Computed values

the gas-phase reaction WCp2H2 + HF → WCpH2F + CpH by PBE0-D3(BJ) (remark: not checked against measurements; the barrier from the reactants' complex may be much higher) => enthalpy of activation, ΔH‡, at T = 298 K for a single step, with separated reactants as the zero of enthalpy 144.9 kJ mol⁻¹, entropy of activation at 298 K and 1 bar (elementary step, from separated reactants) -134 J/(mol K)
amorphous multicomponent oxide with In, Ga and Zn cations in a mole ratio of 1:3:2, O atom (bonded to 3 Ga; 3.12 Å from the defect) at an O vacancy holding one H (charge -1; as H on metal; the missing O was bonded to 2 Ga and 1 Zn; nearest metals Zn at 1.9 Å, Ga at 2.0 Å, Ga at 2.7 Å, Ga at 3.2 Å and In at 3.4 Å) by LAK on r2SCAN geometries (remark: such values missed their lab check; a learned potential made the glass; metals trap two of the electrons, and in HSE06 such forms are almost never as stable as charge +1) => nuclear quadrupole coupling constant C_Q of ¹⁷O 4.74 MHz
gaseous GaCl(NMe3)⁺, doublet, cation of: chloro(trimethylamine)gallium by ωB97X-D3(BJ) => Hirshfeld charge q(Ga) 0.57 e, Hirshfeld charge q(Cl) -0.11 e, Hirshfeld charge on the trimethylamine ligand 0.54 e, spin population (Hirshfeld) of the gallium atom 0.70, spin population (Hirshfeld) of the chlorine atom 0.14, Hirshfeld spin population on the trimethylamine ligand 0.17
bare Cu(111), reaction C4H10N* → C4H9* + HN* at a full inhibitor layer of butylamine (bound by BuNH2 → C4H10N* + ½ H2; 6.1 per nm²), 1.48 nm² cell by optB88-vdW//r2SCAN+rVV10 (remark: r2SCAN+rVV10 missed its lab check on layers' densities and losses; the products may lie far above their lowest places) => heat of reaction at the DFT energy level (ΔE), to adsorbed products 1.63 eV
tetragonal AlTiN2 (I41/amd, No. 141), Si incorporated on the N sublattice, ordered alloy by optB86b-vdW on r2SCAN geometries (remark: not checked against measurements) => solution energy of Si relative to bulk Si and N2 8.33 eV
gas-phase reaction Rh(hfac)(C2H4)2 → Rh(hfac)(C2H4) + C2H4, hfac: hexafluoroacetylacetonato by ωB97M-V//PBE0-D3(BJ) (remark: not checked against measurements) => BDE_298 167.5 kJ mol⁻¹, ΔG_r at 298 K and 1 bar 114 kJ mol⁻¹, ΔG_r at 500 K and 1 bar 77 kJ mol⁻¹, ΔG_r at 700 K and 1 bar 41 kJ mol⁻¹
amorphous InGaZnO4 (cooled at 270 K/ps), Zn atom (bonded to 4 O; 3.61 Å from the defect) at an O vacancy holding one H (charge -1; as H on metal; the missing O was bonded to 1 In and 3 Zn; nearest metals In at 1.6 Å, In at 1.8 Å, Zn at 2.0 Å, Zn at 3.6 Å and In at 3.9 Å) by LAK on r2SCAN geometries (remark: such values missed their lab check; a learned potential made the glass; metals trap two of the electrons, and in HSE06 such forms are almost never as stable as charge +1; includes a lasting rearrangement of the glass) => ⁶⁷Zn C_Q 42.5 MHz
dissociative electron ionisation of isolated FeBr(CO)2 (products: FeBr(CO), CO⁺, 2 e⁻) by PBE0-D3(BJ)//ωB97X-D3(BJ) (remark: not checked against measurements; a ground state's spin is unsure) => E_th (thermochemical, 0 K) 14.83 eV
Gd in place of Hf at the 180° domain wall on (010) in polar orthorhombic (Pca21) HfO2, with the tetragonal pattern reversed and the polar layers in register, which is locally Pbca, charge -1, defect at (0, 0, 0) of the non-polar parent's cell, one defect per 53 Å² of wall, wall moving with oxygen crossing the cation plane by r2SCAN on r2SCAN+rVV10 geometries (remark: not checked against measurements) => domain-wall propagation barrier in the absence of the defect, at equal wall area 0.856 eV
the third transition state in the aqueous cleavage of the Ti-O bond of Ti(OH)2F-OTi(OH)3 (a cluster model of TiO2) by HF2⁻, 3 further explicit waters, etchant at 1 mol/L, a path on which the metal first binds the new group; at this point: Ti-O breaks by B3LYP-D4/C-PCM => internuclear distance of the scissile Ti–O bond to the leaving group 2.937 Å, magnitude of the unstable-mode frequency 103 1/cm
amorphous In-Ga oxide (In:Ga = 1:5), O atom (bonded to 2 In and 1 Ga; 3.94 Å from the defect) at interstitial H (charge +1; as a hydroxyl; nearest metals Ga at 2.3 Å, Ga at 2.4 Å, Ga at 2.5 Å, In at 3.1 Å and In at 3.2 Å) by r2SCAN (remark: not checked against measurements; a learned potential made the glass; without the cell's charged background, about 0.2 eV higher per unit of positive charge; with the core hole its sign may differ) => initial-state chemical shift of the O 1s binding energy from its mean in the defect-free film 0.04 eV, initial-state O 1s core-level shift (CLS) from the same atom's binding energy in the pristine structure 0.16 eV
C (Fd-3m), B on C's site at the 30° Shockley partial, Burgers vector 1/6⟨112⟩, line along ⟨110⟩, glide plane (111), core structure: glide set, with its core atoms paired along the line, one defect per 10.1 Å of line by HSE06 on r2SCAN geometries (remark: the same calculation in r2SCAN missed its lab check in Si) => binding energy to the dislocation (positive = attractive) at a Fermi level 0.07 eV above the VBM 1.16 eV, binding energy to the dislocation (positive = attractive) at a Fermi level 5.13 eV above the VBM 0.56 eV
dicobalt hexacarbonyl tert-butylacetylene adsorbed on fluorinated α-Al2O3(0001), with 15.3 bridging F per nm², molecularly adsorbed at 0.73 per nm² by rev-vdW-DF2//r2SCAN+rVV10 (remark: not checked against measurements) => energy of adsorption, negative when adsorption is favorable -0.59 eV
atomic F adsorbed on Si-terminated Mo3Si(110) by detailed balance with unit sticking on optB88-vdW//rev-vdW-DF2 (remark: the same calculation in rev-vdW-DF2 missed its lab check on binding energies) => log10 of the rate constant for desorption in s⁻¹ at 200 °C -39.1, log10 of the rate constant for desorption in s⁻¹ at 300 °C -29.8, log10 of the rate constant for desorption in s⁻¹ at 400 °C -23.2
a-Si3N4 surface at coverages of 4.3 nm⁻² for NH2 and 4.3 nm⁻² for NH, F atom (bonded to Cl; accepting an H bond from N; one of 3 alike) of intact adsorbed ClF3, coverage 0.86 × 10¹⁴ cm⁻² by r2SCAN on r2SCAN+rVV10 geometries (remark: one small patch, and a learned potential made the glass; the surface is metastable, as it has a lower form; at best metastable, as a reacted form is lower; less sure, as electrons probably drifted into a level that the hole pulls down) => atoms-in-molecules (AIM) charge on F with the core vacancy present and its charge counted 0.05 e, Bader electron gain ΔN of the adsorbate in response to core ionization (overestimates the transferred charge) 0.34
reaction Nb(N(CH3)2)5(g) + 2 SiCl4(g) + 3/2 H2(g) → NbSi2(s) + 5 HCN(g) + 5 CH4(g) + 8 HCl(g) by r2SCAN+rVV10//rev-vdW-DF2 (remark: this method missed its lab check, putting depositions too far uphill) => E_elec(products) − E_elec(reactants) 12.42 eV, ΔG at 200 °C with each gas at 1 bar 1.55 eV, ΔG at 300 °C with each gas at 1 bar -0.45 eV, ΔG at 400 °C with each gas at 1 bar -2.44 eV
Al2Y (Fd-3m), Al on Y's site by r2SCAN + dilute-defect thermodynamics with r2SCAN vibrations (remark: not checked against measurements) => log10 of the equilibrium defect concentration per lattice site at 400 °C in the stoichiometric crystal -12.5, base-10 logarithm of the equilibrium number of defects per lattice site at 400 °C in off-stoichiometric material with 0.2 at.% excess aluminum -2.7, base-10 logarithm of the equilibrium number of defects per lattice site at 400 °C in off-stoichiometric material with 0.2 at.% excess yttrium -23.1
breaking of the Ge-O bond in a cluster model of GeO2, Ge(OH)3-OGe(OH)3, on reaction with H2PO4⁻ in the aqueous phase, with 3 extra explicit water molecules and 1 M etchant, via an associative route by ωB97M-V/SMD//B3LYP-D4 (remark: this method missed its lab check) => ΔG_RC relative to isolated reactants (T = 25 °C) -13.0 kJ mol⁻¹, Gibbs free energy of the first transition state (Ge-O bond formation) relative to the separated reactants at 25 °C 2.7 kJ mol⁻¹, relative Gibbs energy of intermediate 1 (adduct, 25 °C, separated reactants = 0) -12.1 kJ mol⁻¹, Gibbs energy ΔG of transition state 2 (transfer of hydrogen) relative to the infinitely separated reactants at 25 °C 23.4 kJ mol⁻¹, ΔG(separated reactants → adduct Int2) at 25 °C 15.9 kJ mol⁻¹, ΔG of the product complex vs. separated reactants (25 °C) -3.8 kJ mol⁻¹
rhombohedral Ni3Mg2P (R-3m, No. 166), geometry optimized at the r²SCAN level by LAK + Boltzmann transport with a constant relaxation time (remark: the same calculation in r2SCAN missed its lab check on Hall coefficients for a constant mean free path; so anisotropic that a polycrystal's value can lie far from the mean) => low-field Hall coefficient R_0 for H ∥ a at T = 295 K -1.50 ×10⁻¹⁰ m³/C, ordinary weak-field Hall coefficient at 295 K with the field along the c axis (negative for electron-like carriers) -5.06 ×10⁻¹⁰ m³/C, directional mean of the ordinary Hall coefficient for ω_cτ ≪ 1 at 295 K (R_H < 0 for electrons) -2.69 ×10⁻¹⁰ m³/C
pseudomorphic Zn overlayer on Rh(100), 1-monolayer film by r2SCAN+rVV10 => E_vac − E_F 4.06 eV, shortest bond from the contact layer to a substrate Rh atom 2.57 Å, Bader charge q per atom, first atomic layer 0.23 e, abs(m_s) per atom in the topmost layer, Hirshfeld partitioning 0.00 Bohr magnetons
clean InP(001)-2×4 with mixed dimers, reaction PH2C(CH3)3(g) → PHC(CH3)3* + H* (dissociative adsorption; PHC(CH3)3 goes to the In atom and H to the P atom) at the two atoms of one dimer (bare In and bare P), 2.77 nm² cell by RPBE//r2SCAN+rVV10 (remark: r2SCAN+rVV10 missed its lab check on barriers) => E_a from the adsorbed state 0.82 eV, transition-state energy relative to the separated reactants 0.76 eV, ΔE‡_rev 1.04 eV
α-cristobalite SiO2(101) surface with a single-silanol density of 4.9 nm⁻², reaction O-AlMe2* + H2O + H2O → O-AlMe(OH)* + CH4 + H2O (co-reactant's ligand exchange; following O-H* + AlMe3 → O-AlMe2* + CH4; the grafted Al is bonded to one O and one OH of the surface), A = 1.63 nm² per surface cell by HSE06-D3(BJ)//r2SCAN+rVV10 (remark: not checked against measurements; other bonds change too) => coadsorption energy E_co-ads of both molecules before they react, negative if bound -1.38 eV
gas-phase DI process e⁻ + CoCl(CO)3 → 2e⁻ + CoCl(CO)2⁺ + CO by r2SCAN-D4//ωB97X-D3(BJ) (remark: not checked against measurements; a ground state's spin is unsure) => E_th (thermochemical, 0 K) 10.30 eV
the gas-phase reaction AlFI2 → AlFI + I by optB88-vdW//PBE0-D3(BJ) (remark: not checked against measurements) => reaction enthalpy at 298 K 304.7 kJ mol⁻¹
S substituting for Al at the metastable form of the coincidence interface of Al3Sc(111) with N-terminated wurtzite AlN(000-1), substituting at the most open Al lattice site, areal density one solute per 1.16 nm², 4:13 cell matching, rotation angle 13.9°, AlN in-plane strains of 3.2% and 3.2% by r2SCAN (remark: not checked against measurements; an idealized interface, with no sites tried inside the AlN; the clean interface may be only metastable; the solute relaxes over 1 Å off that site) => segregation energy from substitutional solution in the Al3Sc bulk (negative when the solute is bound) -2.02 eV
ferroelectric orthorhombic zirconia, Na incorporated on the Zr sublattice, best-case growth conditions for incorporation, μ_Na = -2.29 eV and μ_Zr = -8.99 eV with the elemental standard states as zero by r2SCAN with HSE06 band edges (remark: not checked against measurements) => defect formation energy at the valence band maximum (q = 0) 4.82 eV, defect formation energy at the valence band maximum (q = -1) 5.88 eV, defect formation energy at the valence band maximum (q = -2) 7.42 eV, defect formation energy at the valence band maximum (q = -3) 8.67 eV, defect formation energy at mid-gap 0.42 eV
surface reaction NH3_ads + O_ads → NH2_ads + OH_ads on Si-terminated TaSi2(10-12) by optB88-vdW//rev-vdW-DF2 (remark: not checked against measurements; the surface itself rearranges) => reaction energy for separately adsorbed reactants and products 0.13 eV
an extra Ru atom in amorphous Hf2Si2O5N2, mean over cells' lowest sites by PBEsol on r2SCAN geometries (remark: not checked against measurements; a learned potential made the glass) => transition level ε(+/0) measured from the VBM 1.27 eV, transition level ε(0/-) measured from the VBM 2.25 eV
a-Ta2O5 with a surface OH coverage of 4.7 per nm², reaction O-[C4H12NSi]* + MoCl5 → O-MoCl4* + [C4H12NSi]Cl at a full inhibitor layer of bis(dimethylamino)dimethylsilane (bound by SiMe2(NMe2)2 + H* → SiC4H12N* + C2H7N; 3.1 per nm²), less one molecule per cell,, A = 1.27 nm² per cell by optB88-vdW//r2SCAN+rVV10 (remark: not checked against measurements; an unconfirmed saddle; one patch of a glass that a learned potential made; other bonds change too; the slab has a lower form) => transition-state energy relative to the separated reactants 0.53 eV
gas-phase dissociation MoCl2(NCMe) → MoCl(NCMe) + Cl, NCMe: acetonitrile by CCSD(T)//ωB97X-D3(BJ) (remark: not checked against measurements; some of this molecule's thresholds have a large triples correction; a ground state's spin is unsure) => ΔE_diss(0 K) 4.22 eV
aqueous-phase reaction between CH3C(O)OOH and Ge(SiH3)3(OSiH3) forming CH3COOH and Ge(SiH3)2(OSiH3)2, undissociated solutes at 1 mol L⁻¹ in pure water, no explicit solvent molecules by r2SCAN-D4/SMD//B3LYP-D4 (remark: checked against only a few measurements) => Δ_rG(25 °C) -422.7 kJ mol⁻¹
amorphous In-Ga-Zn oxide (In:Ga:Zn = 3:1:2), In atom (bonded to 6 O at 2.11 to 2.35 Å), defect-free, quenched sample 5 by HSE06 on r2SCAN geometries (remark: such values missed their lab check, which had only other elements; a learned potential made the glass) => ¹¹⁵In C_Q 194 MHz